We ran r²SCAN on the (010) face of Pb3Sn2S5 [No. 12] (8.8 Å film) and found that its IP is 4.2 eV.